DFT results

According to PW91, a 2D form of S2 Ta1 has a work function of 5.99 eV.

According to rSCAN, a 2D form of S2 W1 (uniaxial Δa/a0 = +6% at fixed transverse dimensions, with a the shortest lattice vector) has a work function of 6.03 eV.

At the optB88-vdW level, a 2D form of S5 Se1 Ti3 (remark: doubtful) shows a work function of 5.76 eV.

According to DFT-LDA, a sheet of MoReTe4 has a work function of 4.51 eV.

At the AM05 level, a 2D form of Nb4 Se4 Si1 (remark: doubtful) shows a work function of 5.19 eV.

At the r²SCAN level, a 2D form of Pt3 Se4 Te2 (remark: doubtful) shows a work function of 4.97 eV.

According to GGA-PBE, a 2D form of Hf1 Se1 Te1 has a work function of 4.72 eV.

At the SCAN level, a sheet of SnNb2S6 shows a work function of 5.72 eV.

At the GGA-PBE level, a 2D form of Hf3 S6 Se2 Sn1 (biaxially strained in plane by +1.5%) shows a work function of 6.39 eV.

According to GGA-PBEsol, a 2D form of C (biaxially strained in plane by -1.2%) (remark: doubtful) has a work function of 4.21 eV.

According to GGA-PBEsol, a sheet of AsNbTe4 (remark: doubtful) has a work function of 4.62 eV.

At the GGA-PBE level, a sheet of GaAs (remark: doubtful) shows a work function of 5.21 eV.

According to GGA-PBEsol, a 2D form of Ge1 Sc2 Se2 Te2 (remark: doubtful) has a work function of 5.58 eV.

According to GGA-PBEsol, a 2D form of Hf2 Se6 Zr1 (biaxially strained in plane by -3%) has a work function of 5.18 eV.

According to GGA-PBE, a 2D form of S4 Ta1 W1 has a work function of 5.81 eV.

At the revPBE level, a sheet of NiSe (+4% biaxial strain in its plane) shows a work function of 4.58 eV.

At the GGA-PBE level, a 2D form of Se1 Sn1 Te1 shows a work function of 5.21 eV.

According to r²SCAN, a 2D form of Hf1 Sn2 Te8 Zr1 (biaxially strained in plane by -1.5%) (remark: doubtful) has a work function of 5.12 eV.

At the GGA-PBE level, a 2D form of Mo2 Se3 Ta2 Te5 (keeping the Mo₂V₂Se₃Te₅ lattice) (remark: doubtful) shows a work function of 4.57 eV.

According to GGA-PBE, a 2D form of S1 Se1 Ti1 has a work function of 5.51 eV.

According to r²SCAN, a 2D form of Se3 Si1 Zn1 (remark: doubtful) has a work function of 5.30 eV.

At the GGA-PBE level, a 2D form of Bi1 Nb1 Se4 (uniaxially strained in-plane by +1.5%, normal to a shortest lattice vector, remaining dimensions unchanged) shows a work function of 5.76 eV.

According to r²SCAN, a 2D form of Se2 V1 (biaxially strained in plane by +1.5%) (remark: not the ground state; doubtful) has a work function of 5.49 eV.

According to GGA-PBE, a sheet of Ta3Se4S2 (on the lattice of Pt3Se4S2) has a work function of 5.20 eV.